transition-state theory on HSE06-D3(BJ)//r²SCAN+rVV10 gives the reaction Hf(OiPr)4 → Hf(OiPr)3* + OiPr* (with further changes of bonds; Hf(OiPr)4 = tetraisopropoxohafnium) on Cu<sub>2</sub>O(100) model of the Cu native oxide, with 5.6 bridging OH sites per nm² (supercell area 1.43 nm², p<sub>gas</sub> = 10 Pa) (remark: r2SCAN+rVV10 missed its lab check on sticking probabilities; a lower path may exist; crowded by its periodic images; includes a rearrangement of the surface; other bonds change too; the product can fall back, so it assumes a further step that takes 1 s; with estimated vibrations) a log10(r<sub>net</sub> / s⁻¹) per site at 150 °C, competing reactions neglected of 2.0, a log10(r<sub>net</sub> / s⁻¹) per site at 250 °C, competing reactions neglected of -0.7, a log10(r<sub>net</sub> / s⁻¹) per site at 350 °C, competing reactions neglected of -3.4 and a log10(r<sub>net</sub> / s⁻¹) per site at 450 °C, competing reactions neglected of -5.4. transition-state theory on r²SCAN+rVV10 predicts that the reaction O-H* + RuCpEt(CO)2 → O-RuEt(CO)2* + CpH (RuCpEt(CO)2 = dicarbonyl(cyclopentadienyl)(ethyl)ruthenium) on hydroxylated monoclinic ZrO2(-111), with 4.5 bridging OH per nm² (1.33 nm² cell, gas at 10 Pa) (remark: this method missed its lab check on sticking probabilities) has a log10(r<sub>net</sub> / s⁻¹) per site at 150 °C, competing reactions neglected of -10.2, a log10(r<sub>net</sub> / s⁻¹) per site at 250 °C, competing reactions neglected of -7.6, a log10(r<sub>net</sub> / s⁻¹) per site at 350 °C, competing reactions neglected of -5.8 and a log10(r<sub>net</sub> / s⁻¹) per site at 450 °C, competing reactions neglected of -4.6. transition-state theory on r²SCAN+rVV10 predicts that the reaction N-[C4H8O]* + HfCp2Me2 → N-Hf(C5H5)2Me* + [C4H8O]Me* (HfCp2Me2 = bis(cyclopentadienyl)dimethylhafnium) at a full inhibitor layer of butanal (bound by butanal → C4H8O*; 0.9 per nm²) on a-Si<sub>3</sub>N<sub>4</sub> surface bearing 4.3 NH<sub>2</sub> groups and 4.3 NH groups per nm² (supercell area 1.16 nm², p<sub>gas</sub> = 10 Pa) (remark: not checked against measurements; a structure isn't fully relaxed; from a constrained structure, not a true saddle; its edge-sharing tetrahedra may be unusually reactive; one patch of a glass that a learned potential made; the final products' energy is unknown; the slab has a lower form; with estimated vibrations) has a log10(r<sub>net</sub> / s⁻¹) per site at 150 °C, competing reactions neglected of -47.9, a log10(r<sub>net</sub> / s⁻¹) per site at 250 °C, competing reactions neglected of -39.4 and a log10(r<sub>net</sub> / s⁻¹) per site at 350 °C, competing reactions neglected of -33.5. transition-state theory on r²SCAN+rVV10 predicts that the reaction [C6H5N]H* + RuCp2 → [C6H5N]Ru(C5H5)* + CpH (RuCp2 = bis(cyclopentadienyl)ruthenium) at a full inhibitor layer of aniline (bound by aniline → C6H6N* + ½ H2; 1.9 per nm²) on clean (0001) surface of ruthenium (supercell area 1.57 nm², p<sub>gas</sub> = 10 Pa) (remark: not checked against measurements; with estimated vibrations) has a log10(r<sub>net</sub> / s⁻¹) per site at 150 °C, competing reactions neglected of -18.0, a log10(r<sub>net</sub> / s⁻¹) per site at 250 °C, competing reactions neglected of -14.7 and a log10(r<sub>net</sub> / s⁻¹) per site at 350 °C, competing reactions neglected of -12.3.